DFT results

## surface step CHC(O)CC(O)O* + O* → CC(O)CC(O)O* + OH* on the (100) face of iridium
rev-vdW-DF2 results
C-H separation at the saddle point for the dissociating bond: 1.39 Å
H-O bond length in the transition state (forming bond): 1.27 Å
imaginary frequency of the transition state (magnitude, rigid slab): 1579 cm^-1
net atomic Bader charges summed over the adsorbate in the transition state: -1.62 e
zero-point vibrational energy correction to the forward reaction barrier: -0.15 eV

## reaction C2H5* → C2H4* + H* on Al-terminated Al3Ta(110) precovered with 4.3 C2H5 per nm², slab area 1.4 × 10⁻¹⁴ cm² per cell
rev-vdW-DF2 results
C-H separation at the saddle point for the dissociating bond: 1.59 Å
imaginary frequency of the transition state (magnitude, rigid slab): 760 cm^-1
net atomic Bader charges summed over the adsorbate in the transition state: -0.63 e
zero-point vibrational energy correction to the forward reaction barrier: -0.16 eV

## the reaction Ru(C6H6)(chd)* → Ru(cyclo[CCHCHCHCHCH])(chd)* + H* on Ru(10-15) precovered with 5.9 NH per nm², 1.69 nm² cell, chd: 1,3-cyclohexadiene
rev-vdW-DF2 results
remark: the layer rearranges into a higher form than its reference, and a lower one may exist; the search may have missed a lower arrangement of the layer
C-H separation at the saddle point for the dissociating bond: 1.65 Å
imaginary frequency of the transition state (magnitude, rigid slab): 704 cm^-1
net atomic Bader charges summed over the adsorbate in the transition state: -0.62 e
zero-point vibrational energy correction to the forward reaction barrier: -0.20 eV

## the reaction CH3OH* → CH2OH* + H* on Al-terminated D023-ZrAl3(110)
rev-vdW-DF2 results
C-H separation at the saddle point for the dissociating bond: 1.51 Å
imaginary frequency of the transition state (magnitude, rigid slab): 1291 cm^-1
net atomic Bader charges summed over the adsorbate in the transition state: -0.81 e
zero-point vibrational energy correction to the forward reaction barrier: -0.18 eV

## surface step Rh(CH<sub>2</sub>CHCHCH<sub>2</sub>)* + O* → Rh(CH<sub>2</sub>CHCHCH)* + OH* on the (100) face of rhodium
rev-vdW-DF2 results
C-H separation at the saddle point for the dissociating bond: 1.40 Å
H-O bond length in the transition state (forming bond): 1.20 Å
imaginary frequency of the transition state (magnitude, rigid slab): 1368 cm^-1
net atomic Bader charges summed over the adsorbate in the transition state: -0.64 e
zero-point vibrational energy correction to the forward reaction barrier: -0.15 eV

## dissociation step HCp(ad) → Cp(ad) + H(ad) on the Si/Ti termination of Ti<sub>5</sub>Si<sub>3</sub>(0001)
rev-vdW-DF2 results
remark: the program warned about an electronic state
C-H separation at the saddle point for the dissociating bond: 1.45 Å
imaginary frequency of the transition state (magnitude, rigid slab): 839 cm^-1
net atomic Bader charges summed over the adsorbate in the transition state: -0.87 e
zero-point vibrational energy correction to the forward reaction barrier: -0.11 eV

## reaction CoCp(CO)2* → Co(cyclo[CCHCHCHCH])(CO)2* + H* on Si-terminated CoSi2(111) precovered with 5.4 CH3 per nm², slab area 1.49 × 10⁻¹⁴ cm² per cell
rev-vdW-DF2 results
remark: the surface itself rearranges
C-H separation at the saddle point for the dissociating bond: 1.48 Å
imaginary frequency of the transition state (magnitude, rigid slab): 1096 cm^-1
net atomic Bader charges summed over the adsorbate in the transition state: -1.08 e
zero-point vibrational energy correction to the forward reaction barrier: -0.20 eV

## reaction Ni(iPr-dad)2* → Ni(CH3CH(CH3)NCHCHNC(CH3)CH3)(iPr-dad)* + H* on Ni(111), iPr-dad: 1,4-diisopropyl-1,4-diazabutadiene
rev-vdW-DF2 results
remark: the barrier may be far too high, as the path may not begin at the reactant's lowest pose
C-H separation at the saddle point for the dissociating bond: 1.44 Å
imaginary frequency of the transition state (magnitude, rigid slab): 769 cm^-1
net atomic Bader charges summed over the adsorbate in the transition state: -0.74 e
zero-point vibrational energy correction to the forward reaction barrier: -0.21 eV

## the reaction CH3O* → HCHO* + H* on Si-terminated Mo5Si3(110)
rev-vdW-DF2 results
C-H separation at the saddle point for the dissociating bond: 1.50 Å
imaginary frequency of the transition state (magnitude, rigid slab): 972 cm^-1
net atomic Bader charges summed over the adsorbate in the transition state: -1.06 e
zero-point vibrational energy correction to the forward reaction barrier: -0.16 eV

## H loss from Ni(CH<sub>2</sub>CHCH<sub>2</sub>)<sub>2</sub>* to give Ni(CH<sub>2</sub>CHCH<sub>2</sub>)(CH<sub>2</sub>CHCH)* and H* on the Si-terminated (111) facet of NiSi<sub>2</sub> already carrying 15.6 Si adatoms per nm², slab area 1.15 × 10⁻¹⁴ cm² per cell
rev-vdW-DF2 results
remark: the surface itself rearranges; the layer rearranges into a higher form than its reference, and a lower one may exist
C-H separation at the saddle point for the dissociating bond: 1.70 Å
imaginary frequency of the transition state (magnitude, rigid slab): 1082 cm^-1
net atomic Bader charges summed over the adsorbate in the transition state: -1.65 e
zero-point vibrational energy correction to the forward reaction barrier: -0.18 eV

## the reaction Cu(hfac)* → Cu(CF3C(O)CC(CF3)O)* + H* on Al/Cu-terminated θ-CuAl2(101), hfac: hexafluoroacetylacetonate
rev-vdW-DF2 results
remark: the barrier may be too low, as DFT didn't follow the whole path
C-H separation at the saddle point for the dissociating bond: 1.53 Å
imaginary frequency of the transition state (magnitude, rigid slab): 1131 cm^-1
net atomic Bader charges summed over the adsorbate in the transition state: -2.90 e
zero-point vibrational energy correction to the forward reaction barrier: -0.21 eV

## reaction Hf(MeCp)* → Hf(cyclo[C(CH2)CHCHCHCH])* + H* on Hf/N-terminated HfN(100)
rev-vdW-DF2 results
remark: the barrier may be too low, as DFT didn't follow the whole path
C-H separation at the saddle point for the dissociating bond: 1.44 Å
imaginary frequency of the transition state (magnitude, rigid slab): 950 cm^-1
net atomic Bader charges summed over the adsorbate in the transition state: 0.13 e
zero-point vibrational energy correction to the forward reaction barrier: -0.16 eV

## CH<sub>3</sub>CHCH* → CH<sub>3</sub>CCH* + H* on the Al-terminated Ni<sub>2</sub>Al<sub>3</sub>(10-11) surface
rev-vdW-DF2 results
C-H separation at the saddle point for the dissociating bond: 1.75 Å
imaginary frequency of the transition state (magnitude, rigid slab): 688 cm^-1
net atomic Bader charges summed over the adsorbate in the transition state: -2.33 e
zero-point vibrational energy correction to the forward reaction barrier: -0.13 eV

## reaction Ni(iPr-amd)* → Ni(CH3CH(CH2)NC(CH3)NCH(CH3)CH3)* + H* on Ni/Si-terminated NiSi(010) (axes b < a < c), iPr-amd: N,N'-diisopropylacetamidinate
rev-vdW-DF2 results
remark: the barrier may be too low, as DFT didn't follow the whole path
C-H separation at the saddle point for the dissociating bond: 1.74 Å
imaginary frequency of the transition state (magnitude, rigid slab): 699 cm^-1
net atomic Bader charges summed over the adsorbate in the transition state: -1.08 e
zero-point vibrational energy correction to the forward reaction barrier: -0.15 eV

## H transfer from adsorbed CH<sub>3</sub>CH<sub>2</sub>CH<sub>2</sub> to the Mo/Si-terminated tetragonal MoSi<sub>2</sub>(110) surface to give CH<sub>3</sub>CHCH<sub>2</sub>* and H*
rev-vdW-DF2 results
C-H separation at the saddle point for the dissociating bond: 2.23 Å
imaginary frequency of the transition state (magnitude, rigid slab): 661 cm^-1
net atomic Bader charges summed over the adsorbate in the transition state: -0.78 e
zero-point vibrational energy correction to the forward reaction barrier: -0.14 eV

## the reaction Co(CH2CHCH2)(CO)3* → Co(CH2CHCH)(CO)3* + H* on Co/Si-terminated CoSi(100) precovered with 2.6 N(CH3)2 per nm², 1.56 nm² cell
rev-vdW-DF2 results
C-H separation at the saddle point for the dissociating bond: 1.47 Å
imaginary frequency of the transition state (magnitude, rigid slab): 507 cm^-1
net atomic Bader charges summed over the adsorbate in the transition state: -0.83 e
zero-point vibrational energy correction to the forward reaction barrier: -0.13 eV